Simulation summary

LAK on r2SCAN geometries run on non-crystalline InGaZnO4, O atom (bonded to 2 Ga; to 1 In and 2 Ga without the defect; 1.56 Å from the defect) at interstitial H (charge -1; as a hydroxyl; nearest metals Ga at 2.4 Å, Ga at 2.5 Å, Ga at 2.7 Å, In at 2.8 Å and Ga at 2.9 Å) (remark: such values missed their lab check; a learned potential made the glass; it may ionize in a larger cell; metals trap two of the electrons, and in HSE06 such forms are almost never as stable as charge +1) finished: ¹⁷O quadrupolar coupling constant C_Q = -3.45 MHz